Calculations on trigonal Mg5CaP4 (P-3m1) (+2.4% biaxial strain in the (0001) plane) with vdW-DF3-opt2 yield a mean atomic volume of 21.0 Å3/atom.

Calculations on trigonal Mg2SrS3 (P-3m1) with LDA yield a hole effective mass m_h* harmonically averaged over directions of 0.456 m0.

Calculations on CsKSeS (P3m1) with PET-MAD-S 1.6 (machine-learned potential) (remark: without LO-TO splitting) yield a top zone-centre optical mode of 369 1/cm.

Calculations on monoclinic AlTa2C (Cm) with HSE06 yield a mean atomic volume of 14.2 Å3/atom.

With HSE06, we obtain for orthorhombic AuLuOSe (Cmme) a m_e* of 0.80 m0.

Calculations on Sc2CdO4 (R3m) with PBEsol yield an E_form of -2.80 eV/atom.

With HSE06, we obtain for tetragonal Ag2BaSe2 (I4/mmm) a calculated energy band gap of 1.60 eV.

Calculations on monoclinic NiPSe3 (C2/m) (+1.2% biaxial strain in the (001) plane) with r²SCAN+rVV10 (remark: not the ground state; without LO-TO splitting) yield a top zone-centre optical mode of 506 1/cm.